DFT results

isolated neutral Kr–Cs diatomic system, lowest electronic state found, head-on collision, by centre-of-mass energy by scalar-relativistic Hartree-Fock (remark: not checked against measurements) -> turning-point distance for a collision energy of 1000 eV 0.700 Å, turning-point distance for a collision energy of 3000 eV 0.4899 Å
hexagonal BiAlO₃ with 4H stacking, stress-free, space group Cmc21 by HSE06 on r2SCAN+rVV10 geometries (remark: not checked against measurements; the 4H hexagonal cell's phonons weren't tested) -> calculated energy band gap 4.38 eV
an O vacancy near the interface of nitrided SiO2 on the polar faces of 4H-SiC, 5.5 Å into the amorphous SiO2 from interface 1, the Si face, (0001), of 4H-SiC against nitrided SiO2, at a site bonded to 2 Si, Fermi level at the VBM of 4H-SiC, against O2 molecules by HSE06 (remark: one site in one model; not converged with the cell's size; not checked against measurements) -> formation energy (q = +2) 5.32 eV, formation energy (q = +1) 6.32 eV
gas-phase reaction WOF4 → WF4 + O by ωB97M(2)//PBE0-D3(BJ) (remark: not checked against measurements) -> ΔrH(298 K) 695.9 kJ/mol